r2SCAN+rVV10 run on NaEu₄S₅ in I4/m, #87 finished: μ_0M_s = 1.28 T, spin polarization at E_F = 100 %
r2SCAN run on Rb₃MgF₆ in I4/m, #87 finished: μ_0M_s = 0.063 T, spin polarization at E_F = -100 %
r2SCAN+U run on BaSnVF₆ in P1, #1 finished: μ_0M_s = 0.25 T
r2SCAN run on ThPa₂O₆ in P-3m1, #164 finished: μ_0M_s = 0.19 T, spin polarization at E_F = 98 %